Within TPSSh, ferroelectric lithium niobate (remark: doubtful: it includes the strain energy of another functional's geometry) is found to have an energy relative to the P4mm structure of -70.99 meV/atom.